First-principles data

1. Ag3 Cd2 In13 Ni6 in Amm2, orthorhombic: r²SCAN volume 19.5 Å³/atom
2. Ba2 O6 Sn1 Zr1 in P4/mmm, tetragonal: HSE06 energy of formation -2.84 eV/atom